{"formula": "thortveitite-type O₇Sc₂Si₂", "case": "at 10 GPa", "xc": "r²SCAN", "hole mass (harmonic mean over directions) [m_e]": 2.568}
{"formula": "C₁₇H₁₀N₅O₈S₄", "sg": "#2", "xc": "rVV10", "remark": "doubtful", "hole mass (harmonic mean over directions) [m_e]": 2.870}
{"formula": "ordered SnTe₀.₁₂₅S₀.₈₇₅", "sg": "#8", "xc": "mBJ", "hole mass (harmonic mean over directions) [m_e]": 0.489}
{"formula": "Br₅ClCs₂Ti", "sg": "#107", "xc": "HSE06", "remark": "doubtful", "hole mass (harmonic mean over directions) [m_e]": 1.440}
{"formula": "CS₂", "sg": "#136", "case": "at 6 GPa", "xc": "r2SCAN+rVV10", "remark": "doubtful", "hole mass (harmonic mean over directions) [m_e]": 0.572}
{"formula": "Be₃Cd₂O₅", "sg": "#119", "xc": "r²SCAN", "remark": "doubtful", "hole mass (harmonic mean over directions) [m_e]": 0.832}
{"formula": "Cl₅Cs₂In", "sg": "#123", "xc": "LDA", "remark": "doubtful", "hole mass (harmonic mean over directions) [m_e]": 1.266}
{"formula": "monoclinic Br₄C", "xc": "rev-vdW-DF2", "hole mass (harmonic mean over directions) [m_e]": 4.871}
{"formula": "C₅H₅Cl₃Ti", "sg": "#11", "case": "at 1.5 GPa", "xc": "rVV10", "hole mass (harmonic mean over directions) [m_e]": 3.762}
{"formula": "C4H5BrN2O", "sg": "P-1", "xc": "r2SCAN+D4", "hole mass (harmonic mean over directions) [m_e]": 3.278}
{"formula": "Cd2Sn2SiO8", "sg": "C2/m", "case": "at 7.5 GPa", "xc": "r²SCAN", "remark": "doubtful", "hole mass (harmonic mean over directions) [m_e]": 1.875}
{"formula": "CsI₅In₄", "sg": "#166", "xc": "vdW-DF3-opt2", "hole mass (harmonic mean over directions) [m_e]": 0.608}
{"formula": "AlCuMg₂S₄", "sg": "#121", "xc": "GGA-PBEsol", "hole mass (harmonic mean over directions) [m_e]": 1.138, "shear modulus (Hill average) [GPa]": 23.42, "Young's modulus (Hill average) [GPa]": 63.32, "elastic constant C11 [GPa]": 88.07, "elastic constant C12 [GPa]": 61.88}
{"formula": "C5FeO5", "sg": "C2/c", "xc": "LDA", "remark": "doubtful", "hole mass (harmonic mean over directions) [m_e]": 7.556}
{"formula": "AlGeS₃", "sg": "#162", "xc": "rev-vdW-DF2", "hole mass (harmonic mean over directions) [m_e]": 0.970, "shear modulus (Hill average) [GPa]": 19.20, "Young's modulus (Hill average) [GPa]": 49.47, "elastic constant C11 [GPa]": 149.8, "elastic constant C12 [GPa]": 37.99}
{"formula": "ZnInAlSeTe3", "sg": "P1", "xc": "GGA-PBEsol", "hole mass (harmonic mean over directions) [m_e]": 0.251}
{"formula": "F₆NNaRb₂", "sg": "#225", "xc": "r²SCAN", "remark": "doubtful", "hole mass (harmonic mean over directions) [m_e]": 6.780}
{"formula": "In₄O₉Pb₃", "sg": "#155", "xc": "r²SCAN", "hole mass (harmonic mean over directions) [m_e]": 1.659}
{"formula": "calcite-type BInO₃", "sg": "#167", "case": "+1% uniaxial strain along [1-100]", "xc": "GGA-PBEsol", "remark": "doubtful", "hole mass (harmonic mean over directions) [m_e]": 1.488}
{"formula": "LiNbS₂", "sg": "#187", "xc": "r²SCAN", "hole mass (harmonic mean over directions) [m_e]": 0.651, "elastic constant C11 [GPa]": 195.2, "elastic constant C12 [GPa]": 49.26, "elastic constant C13 [GPa]": 29.90, "elastic constant C33 [GPa]": 172.7}
{"formula": "AgPS₃", "sg": "#71", "xc": "r²SCAN", "remark": "doubtful", "hole mass (harmonic mean over directions) [m_e]": 1.196}
{"formula": "BeMg3S2Te2", "sg": "R3m", "xc": "optB88-vdW", "hole mass (harmonic mean over directions) [m_e]": 0.463}
{"formula": "Ag₃Br₆ClI₂", "sg": "#12", "xc": "GGA-PBEsol", "remark": "doubtful: the gap is so narrow that the bands may be inverted", "hole mass (harmonic mean over directions) [m_e]": 0.982}
{"formula": "C22H14N2O2S", "sg": "C2/c", "xc": "HSE06+D3(BJ)", "remark": "doubtful", "hole mass (harmonic mean over directions) [m_e]": 6.022}